First-principles data

When the band of the Si-O stretch of OH bonded to Si (mixed with the bend of OH bonded to Si; motion of the slab's own bonds; 5 modes per cell) at the reacting site before the step O-H* + Si(nPr)Cl3 → O-Si(nPr)Cl2* + HCl on SiO2(101) (α-cristobalite, 4.9 single silanols/nm²) (A_cell = 1.6 nm²) is calculated with r²SCAN+rVV10, the mean length of the stretching bonds is 1.630 Å, the Cartesian force constant between the bond's two atoms (along the bond) is 26.4 eV/Å² and the share of the named motion in the band is 51 %.
We ran rev-vdW-DF2 on the band of the C-H stretch of CH3 bonded to Si (one mode per cell) at the reacting site after the step SiMe3Cl → SiMe3* + Cl* on adsorbate-free (-111) face of monoclinic-phase HfO2 (A_cell = 1.3 nm²) (remark: the product may have lower forms) and found that its mean length of the stretching bonds is 1.104 Å.
We ran PBEsol on the band of the antisymmetric N-C stretch of CH3 bonded to N (3 modes per cell) at the reacting site after the step S-H* + Hf(NMe2)4 → S-Hf(NMe2)3* + HNMe2 on SH/H-terminated Ge(100)-(2×1) (one of each per dimer, all SH on the same side of the dimer row) (A_cell = 1.3 nm²) (remark: the product may have lower forms) and found that its mean length of the stretching bonds is 1.444 Å.
When the band of the C-O stretch of CO bonded to Mo (the higher in wavenumber of 2 such; one mode per cell) at the reacting site after the step Mo(CO)6 → Mo(CO)5* + CO* on clean Al(111) surface (A_cell = 1.1 nm²) is calculated with r²SCAN+rVV10 (remark: the product may have lower forms), the mean length of the stretching bonds is 1.148 Å and the Cartesian force constant between the bond's two atoms (along the bond) is 101.6 eV/Å².
We ran r²SCAN+rVV10 on the band of the antisymmetric C-H stretch of CH3 bonded to N (the lower in wavenumber of 2 such; 5 modes per cell) at the reacting site after the step O-H* + Hf(NMe2)4 → O-Hf(NMe2)3* + HNMe2 on AlN(10-10) with 1 ML OH atop surface Al and 1 ML H atop surface N (one per site) (A_cell = 0.9 nm²) (remark: the product may have lower forms) and found that its mean length of the stretching bonds is 1.103 Å.
We ran PBEsol on the band of the O-H stretch of OH bonded to Si (one mode per cell) at the reacting site after the step O-H* + HfCl4 → O-HfCl3* + HCl on OH/NH-terminated β-Si3N4(0001) (6.0 OH nm⁻², 6.0 NH nm⁻²) (A_cell = 1.5 nm²) (remark: the product may have lower forms) and found that its mean length of the stretching bonds is 0.973 Å.
When the band of the Si-O stretch of OH bonded to Hf and Si (2 modes per cell) at the reacting site after the step O-H* + HfCl4 → O-HfCl3* + HCl on (111) face of silicon with one OH grafted onto each outermost silicon atom (A_cell = 1.2 nm²) is calculated with PBEsol (remark: an idealized termination; the product may have lower forms), the mean length of the stretching bonds is 1.735 Å.
When the band of the O-H stretch of weakly hydrogen-bonded OH bonded to two Al (the lower in wavenumber of 2 such; 2 modes per cell) at the reacting site after the step Ru(chd)(CO)3 → Ru(chd)(CO)2* + CO (chd = 1,3-cyclohexadiene) on hydroxylated α-Al2O3(0001) with a bridging OH density of 15.3 nm⁻² (A_cell = 1.4 nm²) is calculated with r²SCAN+rVV10 (remark: the product may have lower forms), the mean length of the stretching bonds is 0.962 Å, the Cartesian force constant between the bond's two atoms (along the bond) is 48.0 eV/Å² and the hydrogen-bond length from H to C is 2.35 Å.
We ran PBEsol on the band of the symmetric Ru-F stretch of F bonded to three Ru (2 modes per cell) at the reacting site before the step WF4* → WF3* + F* (earlier: WF6 dissociates at its bond to F, then the fragment gives F to the face) on clean Ru(0001) surface (A_cell = 1.0 nm²) and found that its mean length of the stretching bonds is 2.239 Å.
We ran rev-vdW-DF2 on the band of the O-H stretch of hydrogen-bonded OH bonded to Si (one mode per cell) at the reacting site after the step O-SiH2(NEt2)* + H2O → O-SiH2(OH)* + HNEt2 (earlier: SiH2(NEt2)2 binds at O-H and loses NEt2 as HNEt2) on amorphous InGaZnO4 with 6.9 OH/nm² (A_cell = 1.2 nm²) (remark: one small patch, and a learned potential made the glass; the product may have lower forms) and found that its mean length of the stretching bonds is 1.010 Å.
We ran r²SCAN+rVV10 on the band of the symmetric Mo-F stretch of F bonded to three Mo (one mode per cell) at the reacting site after the step WF6 → WF5* + F* on clean Mo(110) surface (A_cell = 1.1 nm²) (remark: the product may have lower forms) and found that its mean length of the stretching bonds is 2.182 Å and its Cartesian force constant between the bond's two atoms (along the bond) is 5.6 eV/Å².